Computed values

Compound  Space group  Theory  Result
Sc5CO5  C2/m  DFT (r2SCAN)  absorption of a small sphere in water (400 to 700 nm) 6.9 μm²/μm³; absorption of a small sphere in water (700 to 1350 nm) 23 μm²/μm³
C18H18Bi2Br6S4  P-1  r2SCAN+rVV10  electrons per atom (filled shells, Bi 6s) 2.0; band centre from the valence band top (filled shells, Bi 6s) -10.07 eV; electrons per atom (filled shells, Bi 6p) 2.0; electrons per atom (filled shells, C 2p) 3.2; electrons per atom (filled shells, H 1s) 0.6; band centre from the valence band top (filled shells, H 1s) -5.86 eV